* YbRhIn (Pnma): r²SCAN Rh–In nearest-neighbor distance 2.72 Å, Yb–Rh nearest-neighbor distance 3.00 Å
* MnCo2Ru (P4/mmm): r²SCAN shortest Co–Co bond length 2.56 Å, Mn–Ru nearest-neighbor distance 2.56 Å
* Sr3La2YTe6 (C2/m): r2SCAN+rVV10 Y–Te nearest-neighbor distance 3.12 Å, La–Te nearest-neighbor distance 3.23 Å, Sr–Te nearest-neighbor distance 3.24 Å
* Bi2SbAs (R3m): r2SCAN+rVV10 Bi–As nearest-neighbor distance 2.82 Å, Bi–Sb nearest-neighbor distance 2.94 Å